Crystal & System & Theory & Remark & N 1s BE shift from N attached to 2 C and one Si in TMSDMA vapor, after addition of the adsorbate-free substrate's work function [eV] \\
\hline
bare (010) surface of NiSi (space group Pnma, b < a and b < c) & N atom (bonded to 2 C and Si, and to Si of the surface) of intact adsorbed SiMe3(NMe2), at a coverage of 0.89/nm² & RPBE ΔSCF on r2SCAN+rVV10 geometries & not checked against measurements; the thin slab distorts; the surface is metastable, as it has a lower form & 1.12 \\